compound & symmetry & theory & remark & result \\
\hline
C24H12Br2F8N6O2 & P-1 & HSE06 & - & calculated direct band gap 2.99 eV; calculated E$_g$^SOC 2.99 eV \\
LiCd$_4$Ge$_5$O$_{14}$(OH) & P$\bar{1}$, triclinic & r2SCAN shifted to the HSE06 gap & - & direct absorption edge (α = 1 μm⁻¹) 4.22 eV; calculated excess of the optical onset over the energy gap 0.55 eV; direct absorption edge (α = 10 μm⁻¹) 5.10 eV; direct-transition absorption coefficient α(589 nm) 0.00 per μm; photovoltaic efficiency limit of a 0.5 μm film from direct optical transitions 0.0 % \\
Na$_3$Sr$_2$SbO$_6$ & C2/m, monoclinic & r²SCAN & - & electron effective mass at 4° from [101] 0.38 m_0; effective electron mass in the b direction 0.42 m_0; electron effective mass at 2° from [10$\bar{1}$] 0.45 m_0 \\
ErMn2O5 & Pbam & r2SCAN+U & - & m$_h$* (∥ c) 4.2 m_0; hole effective mass along a 4.5 m_0 \\
Cs$_2$UO$_2$Br$_4$ & P2$_1$/c, monoclinic & r2SCAN+rVV10 & - & O 2p electron count per atom (filled states) 4.4; mean energy of the filled oxygen 2p states measured from the valence band edge -3.00 eV; Br 4p electron count per atom (filled states) 5.4; mean energy of the filled bromine 4p states measured from the valence band edge -0.88 eV \\
LaVGe$_3$ & P6$_3$/mmc, hexagonal & r²SCAN & - & ρλ along the worst axis 310 ×10⁻¹⁶ Ω m² \\
YPt$_2$O$_4$ & I4$_1$/a, tetragonal & r²SCAN & - & 4d-projected local density of states at the Fermi level per eV per yttrium atom 0.031; 5d-projected local density of states at the Fermi level per eV per platinum atom 0.58; 2p-projected local density of states at the Fermi level per eV per oxygen atom 0.15 \\
Zr6CoAl2 & P-62m & r²SCAN & metallic, and in good metals electrons carry most of the heat & B/G 1.90; compressional wave velocity 5.57 km s⁻¹; transverse sound velocity 3.09 km s⁻¹; average sound velocity 3.45 km s⁻¹; θ$_{Debye}$ 377 K; minimum lattice thermal conductivity κ$_{min}$ 0.88 W/(m K) \\
ZrNbC$_2$ & R$\bar{3}$m, rhombohedral & r²SCAN & - & bulk modulus 271 GPa \\
UAm$_3$O$_7$ & Cmcm, orthorhombic & r2SCAN+U & - & crystal density 10.78 g/cm³ \\
Nb$_4$Te$_{17}$I$_4$ & C2/c, monoclinic & r2SCAN+rVV10 & - & calculated direct band gap 1.08 eV; calculated E$_g$^SOC 0.96 eV \\
DyV$_6$Sn$_6$ & P6/mmm, hexagonal & r²SCAN & - & closest V–V contact distance 2.74 Å; NN V–Sn separation 2.78 Å; NN Dy–Sn separation 3.03 Å \\
Nb$_5$VSb$_2$ & P$\bar{4}$m2, tetragonal & r²SCAN & - & cell volume per atom 17.9 Å³/atom \\
KNaSn$_2$F$_6$ & R3, rhombohedral & r2SCAN shifted to the HSE06 gap & - & long-wavelength refractive index 1.61; ε$_{inf}$ 2.59; real part of the complex refractive index at 589 nm 1.64; zero-frequency electronic birefringence Δn(0) 0.030; refractive-index anisotropy at 589 nm 0.039; Abbe no. 27 \\
SrFe2(P2O7)2 & P-1 & r2SCAN+U shifted to the HSE06 gap & - & long-wavelength refractive index 1.73; ε$_{inf}$ 2.99; real part of the complex refractive index at 589 nm 1.76; zero-frequency electronic birefringence Δn(0) 0.040; refractive-index anisotropy at 589 nm 0.050; Abbe no. 27 \\
La$_6$SnS$_4$ & Cmcm, orthorhombic & r2SCAN+rVV10 & - & Sn 5p electron count per atom (filled states) 3.0; band center ε_5p − E$_F$ of occupied Sn states -1.71 eV; S 3p electron count per atom (filled states) 4.4; band center ε_3p − E$_F$ of occupied S states -4.65 eV \\